Simulation summary

sapphire (Al2O3), Al vacancy, charge +2, spin 3/2, about C1 symmetry, nucleus: O with 1 O at 1.48 Å and 2 Al at 2.07 to 2.08 Å, 2.71 Å from the atom with the most spin / DD-PBE0 on HSE06 geometries (remark: a lower, rearranged state exists; the state is in doubt) / isotropic ¹⁷O hyperfine coupling a: -5.16 MHz / axial ¹⁷O hyperfine coupling b (A∥ = a + 2b): -1.33 MHz / quadrupole coupling eQVzz/h of ¹⁷O: -20.7 MHz / net spin on the atom (in its Voronoi cell): 0.045 electrons
m-HfO2, Si replacing Hf next to H at an interstitial site, charge 0, spin 1/2, about C1 symmetry, nucleus: O with 1 Si at 1.64 Å and 2 Hf at 2.11 to 2.21 Å, 1.64 Å from the atom with the most spin / DFT-HSE06 (remark: this charge is never the stable one) / isotropic ¹⁷O hyperfine coupling a: -44.2 MHz / axial ¹⁷O hyperfine coupling b (A∥ = a + 2b): -8.55 MHz / quadrupole coupling eQVzz/h of ¹⁷O: -3.21 MHz / field-gradient asymmetry η: 0.65 / net spin on the atom (in its Voronoi cell): 0.049 electrons / net s spin on the atom (in its PAW sphere): 0.005 electrons
α-quartz SiO2 (P3221, No. 154), Cu at an interstitial site, charge 0, spin 1/2, about C2 symmetry, nucleus: O with 2 Si at 1.61 to 1.62 Å, 3.35 Å from the atom with the most spin, mean of 2 alike / PBEsol on HSE06 geometries (remark: this charge is never the stable one) / isotropic ¹⁷O hyperfine coupling a: -8.44 MHz / axial ¹⁷O hyperfine coupling b (A∥ = a + 2b): -0.73 MHz / quadrupole coupling eQVzz/h of ¹⁷O: -5.21 MHz / net spin on the atom (in its Voronoi cell): 0.012 electrons
β-Si3N4 (P63/m), interstitial O, charge -1, spin 1/2, about Cs symmetry, nucleus: O with 1 Si at 1.76 Å, part of the defect and with the most spin / PBEsol on HSE06 geometries (remark: this charge is never the stable one) / isotropic ¹⁷O hyperfine coupling a: -27.7 MHz / axial ¹⁷O hyperfine coupling b (A∥ = a + 2b): -105 MHz / quadrupole coupling eQVzz/h of ¹⁷O: -10.0 MHz / net spin on the atom (in its Voronoi cell): 0.668 electrons
InGaZnO4 (P2/m), Co on Ga's site, Ga and Zn ordered in rows, charge +1, spin 3/2, about Cs symmetry, nucleus: O with 1 Co at 1.84 Å and 3 In at 2.31 to 2.32 Å, 1.84 Å from the atom with the most spin / DFT-HSE06 (remark: the ground state is unsure) / isotropic ¹⁷O hyperfine coupling a: -6.03 MHz / axial ¹⁷O hyperfine coupling b (A∥ = a + 2b): 7.30 MHz / quadrupole coupling eQVzz/h of ¹⁷O: -7.10 MHz / field-gradient asymmetry η: 0.15 / net spin on the atom (in its Voronoi cell): -0.056 electrons / net s spin on the atom (in its PAW sphere): 0.001 electrons
periclase (MgO), C replacing O, charge -1, spin 1/2, about D3d symmetry, nucleus: O with 6 Mg at 2.04 to 2.14 Å, 3.07 Å from the atom with the most spin, mean of 6 alike / DD-PBE0 on HSE06 geometries / isotropic ¹⁷O hyperfine coupling a: 2.99 MHz / axial ¹⁷O hyperfine coupling b (A∥ = a + 2b): 0.07 MHz / quadrupole coupling eQVzz/h of ¹⁷O: 0.87 MHz / net spin on the atom (in its Voronoi cell): -0.002 electrons
rutile GeO2 (P42/mnm), vacancy of Ge, charge -3, spin 1/2, about C1 symmetry, nucleus: O with 3 Ge at 1.87 to 1.91 Å, 2.65 Å from the atom with the most spin / DFT-HSE06 / isotropic ¹⁷O hyperfine coupling a: -4.26 MHz / axial ¹⁷O hyperfine coupling b (A∥ = a + 2b): -3.85 MHz / quadrupole coupling eQVzz/h of ¹⁷O: 7.62 MHz / field-gradient asymmetry η: 0.14 / net spin on the atom (in its Voronoi cell): 0.018 electrons / net s spin on the atom (in its PAW sphere): 0.001 electrons
HfZrO4 (Pc), Fe on Hf's site, polar orthorhombic phase, Hf and Zr in alternate (001) planes, charge 0, spin 3, about C1 symmetry, nucleus: O with 1 Fe at 2.07 Å, 1 Hf at 2.11 Å and 2 Zr at 2.13 to 2.25 Å, 2.07 Å from the atom with the most spin / DFT-HSE06 (remark: a lower, rearranged state exists) / isotropic ¹⁷O hyperfine coupling a: -8.73 MHz / axial ¹⁷O hyperfine coupling b (A∥ = a + 2b): -2.84 MHz / quadrupole coupling eQVzz/h of ¹⁷O: -0.90 MHz / field-gradient asymmetry η: 0.88 / net spin on the atom (in its Voronoi cell): 0.103 electrons / net s spin on the atom (in its PAW sphere): 0.007 electrons
sinoite (Si2N2O), P replacing Si, charge 0, spin 1/2, about C1 symmetry, nucleus: O with 2 Si at 1.61 Å, 3.82 Å from the atom with the most spin / r2SCAN on HSE06 geometries (remark: this charge is never the stable one; in a test radical the isotropic part was over 25% off the all-electron value) / isotropic ¹⁷O hyperfine coupling a: -8.62 MHz / axial ¹⁷O hyperfine coupling b (A∥ = a + 2b): -0.73 MHz
cubic Y2O3 (Ia-3, No. 206), N replacing O, charge +3, spin 1, about C1 symmetry, nucleus: O with 4 Y at 2.28 to 2.31 Å, 2.88 Å from the atom with the most spin / r2SCAN on HSE06 geometries (remark: this charge is never the stable one; in a test radical the isotropic part was over 25% off the all-electron value) / isotropic ¹⁷O hyperfine coupling a: -3.64 MHz / axial ¹⁷O hyperfine coupling b (A∥ = a + 2b): -3.44 MHz
baddeleyite (ZrO2), La replacing Zr, charge 0, spin 1/2, about C1 symmetry, nucleus: O with 2 Zr at 2.05 to 2.12 Å, 1 O at 2.10 Å and 1 La at 2.37 Å, with the most spin / DFT-HSE06 (remark: a lower, rearranged state exists) / isotropic ¹⁷O hyperfine coupling a: -56.7 MHz / axial ¹⁷O hyperfine coupling b (A∥ = a + 2b): -80.6 MHz / quadrupole coupling eQVzz/h of ¹⁷O: -8.20 MHz / field-gradient asymmetry η: 0.29 / net spin on the atom (in its Voronoi cell): 0.490 electrons / net s spin on the atom (in its PAW sphere): 0.010 electrons
β-Ga2O3 (C2/m), F on O's site next to a vacancy of Ga, charge +1, spin 3/2, on the Ga site with 4 O at a mean 1.84 Å and the O site with 3 Ga at a mean 1.91 Å, about Cs symmetry, nucleus: O with 3 Ga at 1.85 to 1.96 Å, 2.53 Å from the atom with the most spin, mean of 2 alike / DFT-HSE06 (remark: the ground state is unsure) / isotropic ¹⁷O hyperfine coupling a: -7.87 MHz / axial ¹⁷O hyperfine coupling b (A∥ = a + 2b): -5.15 MHz / quadrupole coupling eQVzz/h of ¹⁷O: 4.55 MHz / field-gradient asymmetry η: 0.05 / net spin on the atom (in its Voronoi cell): 0.084 electrons / net s spin on the atom (in its PAW sphere): 0.004 electrons
bixbyite In2O3 (Ia-3), Ga on In's site, charge +1, spin 1/2, on the In site with 6 O at a mean 2.18 Å, about C1 symmetry, nucleus: O with 1 Ga at 2.13 Å and 2 In at 2.23 to 2.34 Å, with the most spin / DD-PBE0 on HSE06 geometries / isotropic ¹⁷O hyperfine coupling a: -41.0 MHz / axial ¹⁷O hyperfine coupling b (A∥ = a + 2b): -112 MHz / quadrupole coupling eQVzz/h of ¹⁷O: -12.5 MHz / net spin on the atom (in its Voronoi cell): 0.741 electrons
A-type La2O3, C replacing La, charge +3, spin 1, about C1 symmetry, nucleus: O with 5 La at 2.58 to 2.81 Å and 3 O at 2.73 to 2.92 Å, 4.26 Å from the atom with the most spin / DFT-HSE06 (remark: a lower, rearranged state exists; not fully relaxed) / isotropic ¹⁷O hyperfine coupling a: -21.8 MHz / axial ¹⁷O hyperfine coupling b (A∥ = a + 2b): -63.8 MHz / quadrupole coupling eQVzz/h of ¹⁷O: -15.6 MHz / field-gradient asymmetry η: 0.00 / net spin on the atom (in its Voronoi cell): 0.888 electrons / net s spin on the atom (in its PAW sphere): 0.012 electrons